Simulation summary

shorted PbTiO3-based FeCAP (P4mm phase, (001) orientation) with Pt(001) electrodes, 17 cation planes thick, ending in PbO, at -1% biaxial strain, fcc Pt strained to fit the film, abrupt single-domain model, planes counted from the interface that the polarization points away from by r2SCAN+rVV10 (remark: not checked against measurements) → mean cation Bader charge in cation plane 1 1.44 e, mean cation Bader charge in cation plane 2 2.28 e, mean cation Bader charge in cation plane 3 1.43 e, mean cation Bader charge in cation plane 4 2.28 e, mean cation Bader charge in cation plane 5 1.43 e, mean cation Bader charge in cation plane 6 2.28 e